Computed values

According to r2SCAN, Hf7Nb2N9 (space group Fm-3m) has an E_form of -1.8 eV atom⁻¹.
At the r2SCAN level, Pd2Se (space group Pnma) shows an E_form of -0.2 eV atom⁻¹.